DFT results

Be<sub>12</sub>Ti (C2/m, no. 12), neutral Be-site vacancy (VBe) (12-fold site), 26 atoms per supercell
functional: r²SCAN
average DOS within approximately ±0.4 eV of the Fermi level: 0.210 states/eV per atom

Pt<sub>7</sub>PdGe<sub>2</sub>Si<sub>6</sub> (Pm, no. 6), neutral Pt-site vacancy (VPt) (site 4 of 7), 32 atoms per supercell
functional: AM05
average DOS within approximately ±0.4 eV of the Fermi level: 0.271 states/eV per atom